Simulation summary

| Crystal | Symmetry | Functional | Result |
|---|---|---|---|
| trigonal Mo2W3TaN6 | P3m1 | HSE | density of electronic states g(E) within roughly 0.4 eV on either side of the Fermi level 0.527 states/eV per atom |
| monoclinic In4Au5Ni | C2/m | GGA-PBEsol | bulk modulus B0 103 GPa |